DFT results

compound	space group	theory	result
W5HfCN5	P3m1	PBEsol	density 15.45 g/cm3; average nearest-neighbor distance ⟨d_NN⟩ 2.125 Å; lattice parameter a 3.210 Å; c-axis lattice parameter 14.21 Å; mean W-site bond distance (CN = 6) 2.192 Å
HfZr3Se8	I-42m	PBE	density 6.166 g/cm3; average nearest-neighbor distance ⟨d_NN⟩ 2.656 Å; lattice parameter a 6.571 Å; c-axis lattice parameter 13.52 Å; mean Se-site bond distance (CN = 2) 2.691 Å
Mg3ZnS4	Cm	PBEsol	density 2.550 g/cm3; average nearest-neighbor distance ⟨d_NN⟩ 2.383 Å; lattice parameter a 14.51 Å; unit-cell edge length b 3.953 Å; c-axis lattice parameter 6.866 Å; angle β between the conventional lattice vectors a and c 118.2 deg
TaV3O8	Pmmm	PBE	density 5.995 g/cm3; average nearest-neighbor distance ⟨d_NN⟩ 1.972 Å; lattice parameter a 2.955 Å; unit-cell edge length b 6.559 Å; c-axis lattice parameter 6.600 Å; mean V-site bond distance (CN = 6) 1.975 Å